DFT results

Cu2ZnSiTe4 (P-42c) was studied in r2SCAN, where its magnetic moment equals 0.00 μ_B/atom.
Bi1 Cl1 Hg1 S2 (C2/m) was studied in vdW-DF3-opt2, where its magnetic moment equals 0.00 μ_B/atom.
Pd1 Si1 Sr1 (P213) was studied in PBE, where its magnetic moment equals 0.00 μ_B/atom.
Br5 Cl1 Rb2 Sn1 (I4mm) was studied in vdW-DF3-opt2, where its magnetic moment equals 0.00 μ_B/atom.
F6 K2 Mn1 V1 (Fm-3m) was studied in r2SCAN, where its magnetic moment equals 0.20 μ_B/atom.
Ag6 La4 O4 Se5 (I4/mmm) was studied in PBE, where its magnetic moment equals 0.00 μ_B/atom.
Within PBE, Cu1 K1 Pt1 Se3 (Cmcm) is found to have a magnetic moment of 0.00 μ_B/atom.
CoVO3 (Cmcm) was studied in r2SCAN, where its magnetic moment equals 0.80 μ_B/atom.
Within r2SCAN, Co2 Ge3 Mn3 Rh4 (P-3m1) is found to have a magnetic moment of 1.26 μ_B/atom.
Within r2SCAN+rVV10, S3 Ta1 Tl1 (R-3) is found to have a magnetic moment of 0.00 μ_B/atom.
Within r2SCAN+rVV10, F2 O1 Th1 (P63/mmc) is found to have a magnetic moment of 0.00 μ_B/atom.
Cs1 F6 Rb2 Y1 (P-31c) was studied in r2SCAN, where its magnetic moment equals 0.00 μ_B/atom.
Within PBE0, B1 Lu3 O6 (P-62m) is found to have a magnetic moment of 0.00 μ_B/atom.
Nb5 Te4 (I4/m) was studied in r2SCAN+rVV10, where its magnetic moment equals 0.00 μ_B/atom.
Bi1 Cr1 O1 S2 (Pnma) was studied in PBE, where its magnetic moment equals 0.00 μ_B/atom.
Be1 F2 (I-42d) was studied in HSE06, where its magnetic moment equals 0.00 μ_B/atom.